Computed values

Fe3In2Si3 (iron indium silicide) (space group No. 2); HSE; E_form 0.37 eV per atom
ordered Hf0.8Zr0.2Se2 (space group No. 12), sheet, 1L; PET-OMAD-S+D3(BJ) (machine-learned potential); E_form -1.13 eV per atom